## orthorhombic Cu₃GeO₄ (Pmn2₁)
r2SCAN results
bulk elastic modulus: 98 GPa

## Ba2Sr2Au3 (Cmcm)
r2SCAN results
bulk elastic modulus: 26 GPa

## monoclinic PdNbTe₂ (P2₁/c)
r2SCAN+rVV10 results
bulk elastic modulus: 42 GPa

## BaSr7Cr8O32 (P1)
r2SCAN results
bulk elastic modulus: 60 GPa

## CaZr2Ir2 (I4/mmm)
r2SCAN results
bulk elastic modulus: 97 GPa

## trigonal Ti₆ON₂ (P3̄1m)
r2SCAN+rVV10 results
bulk elastic modulus: 196 GPa

## hexagonal RbMgCO₃F (P6̄2m)
r2SCAN results
bulk elastic modulus: 71 GPa

## orthorhombic Au₂BaAs₄ (Fddd)
r2SCAN results
bulk elastic modulus: 40 GPa